Computed values

Crystal; Symmetry; Case; Theory; Remark; Result
rutile MgF2; P42/mnm; interstitial Ru; r2SCAN; -; Bader charge of the Ru atom (defect charge -2) -1.31 e
Si2CN4; Aea2; interstitial Ru; r2SCAN; this charge state isn't settled; Bader charge of the Ru atom (defect charge +2) 0.99 e
Al8SbAs7; F-43m; Ru on Al's site, an ordered alloy, on the 16e site with 3 As + 1 Sb neighbours at a mean 2.49 Å; r2SCAN; -; "Bader charge of the Ru atom (defect charge +1) 0.04 e; Bader charge of the Ru atom (defect charge 0) 0.03 e"